1. monoclinic NaAgO$_{2}$ (C2/m, monoclinic), [010], [100] shear strain component = +1.5%: DFT (PBEsol) mean nearest-neighbour (NN) spacing 2.097 Å, shortest Na–X distance (X in the first shell) 2.387 Å, largest Na–ligand distance in the first coordination shell 2.422 Å